DFT results

bond-breaking step MoO$_{2}$Cl* → MoOCl* + O* on oxygen-precovered molybdenum (110), 8.0 O nm⁻², slab cell with a surface area of 1.12 nm² / r2SCAN+rVV10//rev-vdW-DF2 (remark: the same calculation in rev-vdW-DF2 missed its lab check on clean surfaces' barriers; the barrier may be too high, as the path starts above the reactants' lowest state; the saddle has no imaginary mode on a rigid slab; the layer rearranges into a higher form than its reference, and a lower one may exist) / activation energy of the reverse reaction from the separately adsorbed products: 0.67 eV / change in transition-state energy from the clean surface, with both energies relative to the gas: 1.58 eV